Compound  Symmetry  Functional  Result
Sr-Pd compound Sr₃Pd  Pnma  r²SCAN  palladium 4d occupation number per atom 9.7; occupied Pd 4d band center relative to the Fermi level -2.73 eV
Gd2CCl  R-3m  r²SCAN  gadolinium 5d occupation number per atom 2.0; occupied Gd 5d band center relative to the Fermi level -3.10 eV; gadolinium 4f occupation number per atom 7.0; occupied Gd 4f band center relative to the Fermi level -5.40 eV; carbon 2p occupation number per atom 3.3; occupied C 2p band center relative to the Fermi level -2.31 eV
thermessaite (K₂AlSO₄F₃)  -  r²SCAN  oxygen 2p occupation number per atom 4.9; O 2p-band center vs. VBM (occupied states) -2.46 eV; fluorine 2p occupation number per atom 5.7; F 2p-band center vs. VBM (occupied states) -2.72 eV
Y-Hf-Ru compound YHfRu₂  P4/mmm  r²SCAN  yttrium 4d occupation number per atom 2.2; occupied Y 4d band center relative to the Fermi level -2.17 eV; hafnium 5d occupation number per atom 2.8; occupied Hf 5d band center relative to the Fermi level -2.16 eV; ruthenium 4d occupation number per atom 7.4; occupied Ru 4d band center relative to the Fermi level -1.86 eV
Ba₁₀N₅ICl₄  R3̄m  r²SCAN+rVV10  chlorine 3p occupation number per atom 5.7; Cl 3p-band center vs. VBM (occupied states) -4.79 eV
cesium cerium nickel sulfide CsCe₂NiS₅  Immm  r²SCAN  cesium 5p occupation number per atom 6.0; occupied Cs 5p band center relative to the Fermi level -8.14 eV; cerium 5d occupation number per atom 2.0; cerium 4f occupation number per atom 1.1; occupied Ce 4f band center relative to the Fermi level -0.88 eV; nickel 3d occupation number per atom 8.5
scandium rhodium indium germanide Sc₂Rh₅InGe₂  P4/mbm  r²SCAN  indium 5p occupation number per atom 2.2; occupied In 5p band center relative to the Fermi level -3.26 eV; germanium 4s occupation number per atom 1.3; occupied Ge 4s band center relative to the Fermi level -10.26 eV; germanium 4p occupation number per atom 2.8; occupied Ge 4p band center relative to the Fermi level -4.62 eV
Ti-Fe-Pd compound Ti₅Fe₄Pd  P4/mmm  r²SCAN  titanium 3d occupation number per atom 2.9; occupied Ti 3d band center relative to the Fermi level -2.07 eV; iron 3d occupation number per atom 6.9; occupied Fe 3d band center relative to the Fermi level -2.06 eV; palladium 4d occupation number per atom 9.2; occupied Pd 4d band center relative to the Fermi level -4.00 eV
palladium copper germanide PdCu₅Ge₂  Pbam  r²SCAN  germanium 4p occupation number per atom 3.2; occupied Ge 4p band center relative to the Fermi level -4.27 eV
Sc-Ni-Au compound ScNi₂Au  P4/mmm  r²SCAN  scandium 3d occupation number per atom 2.0; occupied Sc 3d band center relative to the Fermi level -3.28 eV; nickel 3d occupation number per atom 8.9; occupied Ni 3d band center relative to the Fermi level -2.17 eV; gold 5d occupation number per atom 9.6; occupied Au 5d band center relative to the Fermi level -6.03 eV
Pt-Au-Zn compound PtAu₂Zn₆  Fmmm  r²SCAN  platinum 5d occupation number per atom 9.4; occupied Pt 5d band center relative to the Fermi level -3.38 eV; gold 5d occupation number per atom 9.8; occupied Au 5d band center relative to the Fermi level -5.31 eV; zinc 3d occupation number per atom 10; occupied Zn 3d band center relative to the Fermi level -7.78 eV
C₁₂H₁₁CdCl₂N₅O₃  P1̄  r²SCAN+rVV10  cadmium 4d occupation number per atom 10; Cd 4d-band center vs. VBM (occupied states) -6.86 eV; carbon 2p occupation number per atom 2.7; C 2p-band center vs. VBM (occupied states) -5.13 eV; oxygen 2p occupation number per atom 4.5; O 2p-band center vs. VBM (occupied states) -3.30 eV
C₁₅H₁₆INORu  P1̄  r²SCAN+rVV10  nitrogen 2p occupation number per atom 3.5; N 2p-band center vs. VBM (occupied states) -5.88 eV; hydrogen 1s occupation number per atom 0.7; H 1s-band center vs. VBM (occupied states) -6.22 eV; ruthenium 4d occupation number per atom 6.9; Ru 4d-band center vs. VBM (occupied states) -2.10 eV
Nb5O9  P-1  r²SCAN  niobium 4d occupation number per atom 3.0; occupied Nb 4d band center relative to the Fermi level -4.82 eV; oxygen 2p occupation number per atom 4.9; occupied O 2p band center relative to the Fermi level -6.16 eV
C₁₂H₂₈N₆NiS₂  P1̄  r²SCAN+rVV10  carbon 2p occupation number per atom 2.9; C 2p-band center vs. VBM (occupied states) -5.61 eV; sulfur 3p occupation number per atom 4.4; S 3p-band center vs. VBM (occupied states) -2.42 eV
Mg-Zr compound Mg₅Zr  P1̄  r²SCAN  zirconium 4d occupation number per atom 3.7; occupied Zr 4d band center relative to the Fermi level -1.18 eV